Calculated properties

- bridgmanite (magnesium metasilicate), Pb dopant on a Si site (Pb(Si)), 25% Pb: HSE06 hybrid DFT lattice constant a 5.042 Å, lattice constant b 7.520 Å, lattice constant c 4.867 Å, mean distance from the doped site to its 6 nearest neighbours 2.138 Å, change in volume per atom 13.90 %
- thorium iron germanide (ThFe2Ge2) (I4/mmm, #139), (101) face, 3.8 Å film: rVV10 work function 4.74 eV
- CmPd3, (111) film, about 7 Å thick: DFT-LDA (remark: not the ground state) density of states within about 0.2 eV of the Fermi level 0.418 states/eV per atom, spin polarisation near the Fermi level 5.85 %, largest spin moment on one atom 6.617 μB
- LuRhSn (P31m), Pt substituting for Rh (next to 6 Lu and 3 Sn), 1 in 9: DFT (PBEsol) substitution energy -0.80 eV